First-principles data

| crystal | symmetry | system | functional | result | experiment |
|---|---|---|---|---|---|
| Co2Ni5SrO14 | #2 | - | r2SCAN+U | formation energy -1.10 eV/atom | - |
| hexagonal monocalcium aluminate | - | (0001) facet | DFT-r2SCAN | surface energy 1.49 J/m2 | - |
| Ti2Ir3Ga | C2/m | (11-2) surface | DFT-PBEsol | work function 4.63 eV | - |
| ZnCl2 | P-3m1 | - | HSE06+D3 | calculated band gap 5.85 eV | - |
| beryllium aluminate (BeAl2O4) | #227 | - | DFT-PBEsol | bulk modulus 215 GPa | BeAl2O4 (chrysoberyl, Pnma): bulk modulus = 240 GPa (single crystal, 298 K, adiabatic) |
| ThSiS4 | I-42d | - | DFT-PBEsol | bulk modulus 54 GPa | - |
| CuPO3 | #82 | - | DFT-HSE06 | volume 22.7 Å³/atom | - |
| La4N2S3 | #58 | neutral V_La center, La-rich chemical potentials | DFT-r2SCAN | formation energy 6.53 eV | - |
| Pd3LaSi | #99 | (001) facet | DFT-r2SCAN | surface energy 1.20 J/m2 | - |
| EuCo5 | Pnma | - | DFT-r2SCAN | formation energy 0.06 eV/atom | - |
| TcCd7Ag16Si8Te8Se24 | #8 | - | DFT-r2SCAN | shear modulus 14 GPa; Young's modulus 38 GPa | - |
| TcTa3ThY11O28 | #3 | - | DFT-r2SCAN | bulk modulus 157 GPa | - |
| PtGe2O6 | Pbcn | - | DFT-r2SCAN | bulk modulus 253 GPa | - |
| BiO2 | F-43m | - | DFT-r2SCAN | shear modulus 57 GPa; Young's modulus 144 GPa | - |
| BeY2B2O7 | #113 | - | DFT-r2SCAN | volume 9.7 Å³/atom | - |
| Ru4WSc3 | #166 | - | DFT-r2SCAN | net magnetic moment 0.00 μB/atom | - |
| Be3GePN5 | #5 | - | DFT-HSE06 | calculated band gap 4.68 eV | - |
| W8Sn2Se13S16 | #2 | - | r2SCAN+rVV10 | volume 22.3 Å³/atom | - |
| Ti2V2SnC3 | P63/mmc | - | DFT-r2SCAN | density 6.20 g/cm³; cohesive energy 6.30 eV/atom; states at Fermi level 0.534 per eV per atom | - |
| Ca2NiSi3 | P6/mmm | - | DFT-r2SCAN | shear modulus 53 GPa; Young's modulus 128 GPa | - |
| Lu2ZnSe4 | Fd-3m | - | DFT-HSE06 | calculated least direct gap 1.11 eV; calculated band gap with spin-orbit coupling 0.94 eV | - |
| SrBa3O4 | #166 | - | DFT-HSE06 | calculated least direct gap 3.58 eV; calculated band gap with spin-orbit coupling 3.54 eV | - |
| Bi2Sr9Te6 | #14 | - | DFT-HSE06 | calculated least direct gap 1.54 eV | - |
| Ba8Zr5W2O24 | Cmmm | - | DFT-HSE06 | calculated band gap 3.89 eV | - |